Formula & Symmetry & Theory & Remark & me* [m_e] \\
\hline
MgCa2F6 & #162 & r²SCAN+rVV10 & - & 0.57 \\
K2SrI4 & #12 & MS1 & doubtful & 0.41 \\
LaAgMoWO8 & #82 & r²SCAN+rVV10 & - & 2.12 \\
CaZn3O4 & Pm-3m & GGA-PBEsol & - & 0.16 \\
Sb2O2Se & #11 & HSE06+D3(BJ) & - & 0.59 \\
RhScAl2S6 & #148 & r²SCAN & - & 1.00 \\
ordered Sr0.75Ba0.25S & #123 & MVS & doubtful & 0.44 \\
ZrSi2C3 & #156 & optB88-vdW & doubtful & 0.62 \\
CdSnSeTe & #160 & WC & - & 0.44 \\
PbHg2ZnTe4 & #115 & r²SCAN+rVV10+SOC & doubtful: the gap is so narrow that the bands may be inverted & 0.16 \\
SiGe3S4Se4 & #1 & rVV10 & - & 0.90 \\
BaMg2As2O8 & #148 & GGA-PBEsol & - & 0.43 \\
Na2Al2SeS3 & P1 & r²SCAN & - & 0.29 \\
Ca2TaNO3 & #63 & LDA & - & 0.27 \\
Y2ZnSnN4 & #6 & TASK & - & 0.18 \\
NaIrTe2 & #160 & GGA-PBEsol & - & 0.20 \\